Simulation summary

[r2SCAN+U] o-ErMnO3: enthalpy of formation = -3.08 eV per atom
[HSEsol] Ag2CdSnTe4 (#82): enthalpy of formation = -0.28 eV per atom
[DFT (r2SCAN)] BiSbSeBr (R-3m): enthalpy of formation = -0.47 eV per atom
[hybrid DFT (HSE06)] ZnSnN2 (P3m1): enthalpy of formation = 0.17 eV per atom
[r2SCAN+rVV10] GeIn4S4 (#205): enthalpy of formation = -0.64 eV per atom
[hybrid DFT (HSE06)] perovskite MgGeO3 (Pnma): enthalpy of formation = -2.11 eV per atom [expt.: MgGeO3 (phase not stated): formation enthalpy = -1208.3 kJ/mol (298 K)]
[DFT (r2SCAN)] EuS4Tb2 (#122): enthalpy of formation = -2.41 eV per atom
[DFT (r2SCAN)] Co2Sn3Te3 (R-3): enthalpy of formation = -0.21 eV per atom
[DFT (r2SCAN)] La4Mg (#87): enthalpy of formation = -0.03 eV per atom
[DFT (r2SCAN)] PtSiSm (#109): enthalpy of formation = -1.27 eV per atom
[DFT (r2SCAN)] spinel Al2CdS4: enthalpy of formation = -1.15 eV per atom
[DFT (r2SCAN)] Li8O6Rh (#148): enthalpy of formation = -1.82 eV per atom